Computed values

| Formula | Space group | Functional | Néel point calculated by the linear-response method [K] |
|---|---|---|---|
| LaAc3Fe4O12 | R-3c | r2SCAN linear response, Monte Carlo | 697 |